Simulation summary

monoclinic Br4Cl2LuY [C2, no. 5]
functional: PET-MAD-S 1.6+D3(BJ) (machine-learned potential)
V/N: 33.0 Å³/atom